Simulation summary

Calculations on trigonal Pb2AlDyMg (P3m1) with PBEsol (remark: without LO-TO splitting) yield a highest-frequency Γ mode without LO–TO splitting of 225 cm-1. Calculations on hexagonal Al2MgB6 (P6/mmm) with HSE06 (remark: without LO-TO splitting) yield a highest-frequency Γ mode without LO–TO splitting of 1006 cm-1.